Simulation summary

Formula; Symmetry; System; Method; DOS within ~0.4 eV of E_F [states/eV per atom]
WMoAl10; P312, No. 149; P = 8 GPa; r2SCAN; 0.158